Au1 In1 La1 Zn2 (space group #119), (1 0 0) face, film 6.5 angstroms in thickness by AM05 -> work function Φ 3.22 eV
Mo1 Ta6, (10-11) thin film, thickness ≈ 8 Å, indexed as {653} in the underlying cubic cell, Nb substituted for the outermost Ta by PBEsol -> work function Φ 3.97 eV
Ni1 V5 (space group #65), (0 1 0) face, film 12.0 angstroms in thickness by v2-sregTM -> work function Φ 4.82 eV
Au1 Sb1 (space group #166), (11-20) face, film 8.2 angstroms in thickness by rev-vdW-DF2 -> work function Φ 4.63 eV
S1 Sb4 Sc5 (space group #139), (0 0 1) face, film 14.2 angstroms in thickness by HSE03 (remark: doubtful) -> work function Φ 3.97 eV
C1 O1 Ti2 (space group #141), (1 1 0) face, film 4.5 angstroms in thickness by HSE06 -> work function Φ 3.08 eV
Ga1 Rh1 Zr4 (space group #97), (1 0 0) face, film 16.6 angstroms in thickness by PBEsol -> work function Φ 3.45 eV
Sn2S3Te (space group Pmc21), sheet, 2 layers by r²SCAN+D3(BJ) (remark: doubtful) -> work function Φ 5.86 eV
Ba1 Ge2 Mg1 Pt1 (space group #119), (1 0 0) face, film 8.8 angstroms in thickness by r2SCAN -> work function Φ 3.25 eV
Al1 Au1 Hf1 Ni1 (space group #164), (10-10) face, film 3.7 angstroms in thickness by HSE06 -> work function Φ 3.83 eV
Mg1 Sr5, (10-10) thin film, film thickness ca. 12 Å, Miller–Bravais indices {11-20} in the underlying hexagonal lattice by v2-sregTM -> work function Φ 2.64 eV
Sn1 Te8 Ti1 Zr2 (space group #10), 2D form, 2-layer by rVV10 -> work function Φ 5.29 eV
rock-salt americium monophosphide, (1 1 0) face, film 10.0 angstroms in thickness by PBEsol -> work function Φ 3.32 eV
YCuP, (11-20) film, about 8 Å thick (on the ordered crystal's own axes), with Au for the outermost Cu by TASK -> work function Φ 4.30 eV
nickel diselenide (NiSe2) (space group #164), 2D form, 3-layer by TASK -> work function Φ 5.05 eV
Hf1 Ir8 (space group #139), (1 1 0) face, film 11.6 angstroms in thickness by PBEsol -> work function Φ 5.36 eV
Al5 Cu1 (space group #47), (1 1 0) face, film 6.7 angstroms in thickness by PBEsol -> work function Φ 4.08 eV
Ca1 La4 Y1 (space group #123), (1 0 1) face, film 10.7 angstroms in thickness by r2SCAN -> work function Φ 2.86 eV
Au1 In2 La3 Mg3 (space group #189), (10-10) face, film 19.9 angstroms in thickness by PBEsol -> work function Φ 3.03 eV
Ca1 In2 La1 Rh4 (space group #187), (11-20) face, film 9.1 angstroms in thickness by optB88-vdW -> work function Φ 3.74 eV
La1 Pd2 Sb2 (space group #129), (1 0 0) face, film 9.3 angstroms in thickness by PBEsol -> work function Φ 4.19 eV
Cr1 Ru5 (space group #8), (0 1 0) face, film 6.7 angstroms in thickness by r2SCAN (remark: doubtful: the cells may be in different spin or electronic states, so their differences needn't come from the stated change) -> work function Φ 4.34 eV
U2SbN2 (space group I4/mmm), (101) surface, 7.3 Å film by PBEsol -> work function Φ 2.37 eV
Hf1 Se8 Ta1 Ti2 (space group #8), 2D form, 2-layer by rVV10 -> work function Φ 5.24 eV
F1 La1 P1 Rh1 (space group #129), (1 0 0) face, film 5.8 angstroms in thickness by r²SCAN+SOC -> work function Φ 3.50 eV
V2Ni3 (space group Cmcm), (100) surface, 6.3 Å film by HSE06 (remark: doubtful) -> work function Φ 4.09 eV
Ag1 Ga1 Sr2 (space group #38), (0 1 0) face, film 4.5 angstroms in thickness by BLYP -> work function Φ 0.76 eV
Co1 Pd2 (space group #139), (0 0 1) face, film 16.6 angstroms in thickness by r2SCAN -> work function Φ 4.71 eV
Cs1 Po1 (space group #194), (11-20) face, film 12.4 angstroms in thickness by r²SCAN+rVV10 (remark: doubtful) -> work function Φ 3.00 eV
Ag1 Mg1 Sr6 (space group #139), (1 0 0) face, film 5.7 angstroms in thickness by HSE06 -> work function Φ 2.50 eV
TiTa2NbC4 (space group P4mm), (110) surface, 4.4 Å film by PBEsol (remark: doubtful) -> work function Φ 3.45 eV
Ca5 Pd4 Rh1 (space group #123), (1 1 0) face, film 9.9 angstroms in thickness by rev-vdW-DF2 -> work function Φ 3.33 eV